Computed values

r²SCAN + SOC + Boltzmann transport with a constant relaxation time predicts that hexagonal HfOs2 in P63/mmc (cell and coordinates from the r²SCAN meta-GGA) (remark: the same calculation in r2SCAN missed its lab check on Hall coefficients for a constant mean free path) has a normal Hall coefficient at 295 K (low field along a, negative for n-type conduction) of 0.680 ×10⁻¹⁰ m³/C, an ordinary weak-field Hall coefficient at 295 K with the field along the c axis (negative for electron-like carriers) of -6.63 ×10⁻¹⁰ m³/C and a 295 K ordinary Hall coeff. (low field, avg. over directions, − for electrons, + for holes) of -1.75 ×10⁻¹⁰ m³/C. LAK + Boltzmann transport with a constant mean free path predicts that cubic Li2PdGa in F-43m (cell and coordinates from the r²SCAN meta-GGA) (remark: the same calculation in r2SCAN missed its lab check; the mean Hall coefficient's sign depends on the scattering that is assumed) has a low-field Hall coefficient R0 at T = 295 K of -0.045 ×10⁻¹⁰ m³/C. r²SCAN + Boltzmann transport with a constant mean free path gives body-centered cubic Mg (cell and coordinates from the r²SCAN meta-GGA) (remark: this method missed its lab check; the lattice has imaginary phonons at 295 K in one or more functionals; the bands' parts of the mean Hall coefficient nearly cancel, so unequal scattering could change even its sign) a low-field Hall coefficient R0 at T = 295 K of -0.570 ×10⁻¹⁰ m³/C. r²SCAN + Boltzmann transport with electron-phonon scattering gives Ti2AlC MAX phase in P63/mmc (remark: this method missed its lab check on Hall coefficients for a constant mean free path; so anisotropic that a polycrystal's value can lie far from the mean) a normal Hall coefficient at 295 K (low field along a, negative for n-type conduction) of -4.13 ×10⁻¹⁰ m³/C, an ordinary weak-field Hall coefficient at 295 K with the field along the c axis (negative for electron-like carriers) of 1.68 ×10⁻¹⁰ m³/C, a 295 K ordinary Hall coeff. (low field, avg. over directions, − for electrons, + for holes) of -2.20 ×10⁻¹⁰ m³/C and a phonon-limited μH at 295 K (from directional averages) of 20 cm²/Vs. LAK + Boltzmann transport with a constant relaxation time gives trigonal La2PI2 in P-3m1 (cell and coordinates from the r²SCAN meta-GGA) (remark: the same calculation in r2SCAN missed its lab check on Hall coefficients for a constant mean free path; without dispersion, so weakly bound layers or chains may lie too far apart; so anisotropic that a polycrystal's value can lie far from the mean; numerically unsure, as it hardly conducts in one direction) a normal Hall coefficient at 295 K (low field along a, negative for n-type conduction) of -3.61 ×10⁻¹⁰ m³/C, an ordinary weak-field Hall coefficient at 295 K with the field along the c axis (negative for electron-like carriers) of -8.50 ×10⁻¹⁰ m³/C and a 295 K ordinary Hall coeff. (low field, avg. over directions, − for electrons, + for holes) of -5.24 ×10⁻¹⁰ m³/C. PBEsol + Boltzmann transport with a constant relaxation time predicts that orthorhombic Mo2OsB2 in Pnnm (r2SCAN-relaxed structure, c < a < b) (remark: the same calculation in r2SCAN missed its lab check on Hall coefficients for a constant mean free path) has a normal Hall coefficient at 295 K (low field along a, negative for n-type conduction) of -1.64 ×10⁻¹⁰ m³/C, an ordinary Hall coefficient R0 at 295 K in a weak field parallel to b (negative for electron-like carriers) of -0.468 ×10⁻¹⁰ m³/C, an ordinary weak-field Hall coefficient at 295 K with the field along the c axis (negative for electron-like carriers) of 1.58 ×10⁻¹⁰ m³/C and a 295 K ordinary Hall coeff. (low field, avg. over directions, − for electrons, + for holes) of -0.175 ×10⁻¹⁰ m³/C. LAK + Boltzmann transport with a constant mean free path predicts that tetragonal Hf2Si in I4/mcm (cell and coordinates from the r²SCAN meta-GGA) (remark: the same calculation in r2SCAN missed its lab check; a component's sign depends on the scattering that is assumed; so anisotropic that a polycrystal's value can lie far from the mean) has a normal Hall coefficient at 295 K (low field along a, negative for n-type conduction) of -2.00 ×10⁻¹⁰ m³/C, an ordinary weak-field Hall coefficient at 295 K with the field along the c axis (negative for electron-like carriers) of 17.9 ×10⁻¹⁰ m³/C and a 295 K ordinary Hall coeff. (low field, avg. over directions, − for electrons, + for holes) of 4.63 ×10⁻¹⁰ m³/C. HSE06 + Boltzmann transport with a constant mean free path predicts that B20 CoSi (cell and coordinates from the r²SCAN meta-GGA) (remark: the same calculation in r2SCAN missed its lab check; its Fermi surface is small, so slight doping could change this greatly; may not be converged) has a low-field Hall coefficient R0 at T = 295 K of -190 ×10⁻¹⁰ m³/C. r²SCAN + Boltzmann transport with a constant mean free path predicts that orthorhombic TaNiAs in Pnma (r2SCAN cell and atomic positions, with c > a > b) (remark: this method missed its lab check; a component's sign depends on the scattering that is assumed; the bands' parts of the mean Hall coefficient nearly cancel, so unequal scattering could change even its sign) has a normal Hall coefficient at 295 K (low field along a, negative for n-type conduction) of 16.7 ×10⁻¹⁰ m³/C, an ordinary Hall coefficient R0 at 295 K in a weak field parallel to b (negative for electron-like carriers) of 52.5 ×10⁻¹⁰ m³/C, an ordinary weak-field Hall coefficient at 295 K with the field along the c axis (negative for electron-like carriers) of 2.93 ×10⁻¹⁰ m³/C and a 295 K ordinary Hall coeff. (low field, avg. over directions, − for electrons, + for holes) of 24.1 ×10⁻¹⁰ m³/C. PBEsol + Boltzmann transport with a constant mean free path gives tetragonal Pt5TlP in P4/mmm (cell and coordinates from the r²SCAN meta-GGA) (remark: the same calculation in r2SCAN missed its lab check; a component's sign depends on the scattering that is assumed) a normal Hall coefficient at 295 K (low field along a, negative for n-type conduction) of -1.01 ×10⁻¹⁰ m³/C, an ordinary weak-field Hall coefficient at 295 K with the field along the c axis (negative for electron-like carriers) of 18.9 ×10⁻¹⁰ m³/C and a 295 K ordinary Hall coeff. (low field, avg. over directions, − for electrons, + for holes) of 5.63 ×10⁻¹⁰ m³/C. r²SCAN + Boltzmann transport with a constant mean free path gives orthorhombic YGe3 in Cmcm (r2SCAN-relaxed structure, c < a < b) (remark: this method missed its lab check; the bands' parts of the mean Hall coefficient nearly cancel, so unequal scattering could change even its sign; so anisotropic that a polycrystal's value can lie far from the mean) a normal Hall coefficient at 295 K (low field along a, negative for n-type conduction) of -2.63 ×10⁻¹⁰ m³/C, an ordinary Hall coefficient R0 at 295 K in a weak field parallel to b (negative for electron-like carriers) of 3.18 ×10⁻¹⁰ m³/C, an ordinary weak-field Hall coefficient at 295 K with the field along the c axis (negative for electron-like carriers) of 0.567 ×10⁻¹⁰ m³/C and a 295 K ordinary Hall coeff. (low field, avg. over directions, − for electrons, + for holes) of 0.372 ×10⁻¹⁰ m³/C. LAK + Boltzmann transport with a constant relaxation time predicts that NiB in Cmcm (r2SCAN structure, axes a < c < b) (remark: the same calculation in r2SCAN missed its lab check on Hall coefficients for a constant mean free path) has a normal Hall coefficient at 295 K (low field along a, negative for n-type conduction) of 0.476 ×10⁻¹⁰ m³/C, an ordinary Hall coefficient R0 at 295 K in a weak field parallel to b (negative for electron-like carriers) of 3.22 ×10⁻¹⁰ m³/C, an ordinary weak-field Hall coefficient at 295 K with the field along the c axis (negative for electron-like carriers) of 1.59 ×10⁻¹⁰ m³/C and a 295 K ordinary Hall coeff. (low field, avg. over directions, − for electrons, + for holes) of 1.76 ×10⁻¹⁰ m³/C. r²SCAN + Boltzmann transport with a constant relaxation time gives HfGa2-type TiAl2 (cell and coordinates from the r²SCAN meta-GGA) (remark: this method missed its lab check on Hall coefficients for a constant mean free path; so anisotropic that a polycrystal's value can lie far from the mean) a normal Hall coefficient at 295 K (low field along a, negative for n-type conduction) of -0.323 ×10⁻¹⁰ m³/C, an ordinary weak-field Hall coefficient at 295 K with the field along the c axis (negative for electron-like carriers) of -5.66 ×10⁻¹⁰ m³/C and a 295 K ordinary Hall coeff. (low field, avg. over directions, − for electrons, + for holes) of -2.10 ×10⁻¹⁰ m³/C. LAK + Boltzmann transport with a constant mean free path gives hexagonal SrHgPb in P63mc (cell and coordinates from the r²SCAN meta-GGA) (remark: the same calculation in r2SCAN missed its lab check) a normal Hall coefficient at 295 K (low field along a, negative for n-type conduction) of -94.0 ×10⁻¹⁰ m³/C, an ordinary weak-field Hall coefficient at 295 K with the field along the c axis (negative for electron-like carriers) of -72.8 ×10⁻¹⁰ m³/C and a 295 K ordinary Hall coeff. (low field, avg. over directions, − for electrons, + for holes) of -87.0 ×10⁻¹⁰ m³/C. r²SCAN + Boltzmann transport with electron-phonon scattering gives AlB2-type NbB2 in P6/mmm (remark: this method missed its lab check on Hall coefficients for a constant mean free path) a normal Hall coefficient at 295 K (low field along a, negative for n-type conduction) of -1.08 ×10⁻¹⁰ m³/C, an ordinary weak-field Hall coefficient at 295 K with the field along the c axis (negative for electron-like carriers) of -0.637 ×10⁻¹⁰ m³/C, a 295 K ordinary Hall coeff. (low field, avg. over directions, − for electrons, + for holes) of -0.933 ×10⁻¹⁰ m³/C and a phonon-limited μH at 295 K (from directional averages) of 9.5 cm²/Vs. r²SCAN + SOC + Boltzmann transport with a constant mean free path predicts that monoclinic Cs3Cu8Se6 in C2/m (crystal structure from r²SCAN, cell edges b, c, a in order of increasing length) (remark: the same calculation in r2SCAN missed its lab check; the mean Hall coefficient's sign depends on the scattering that is assumed; so anisotropic that a polycrystal's value can lie far from the mean; numerically unsure, as it hardly conducts in one direction) has a 295 K ordinary Hall coeff. (low field, avg. over directions, − for electrons, + for holes) of 7.81 ×10⁻¹⁰ m³/C.